Calculated properties

We ran PBE0-D3(BJ) on gaseous [BeBr2]2 and found that its shortest Be-Br bond length (center to ligand) is 1.976 Å, its max. Be-Br bond length (central atom to ligand) is 2.148 Å, its intrinsic atomic orbital charge on the central Be is 1.43 e, its QTAIM charge on the central Be is 1.67 e and its internuclear distance between the central atoms is 2.681 Å.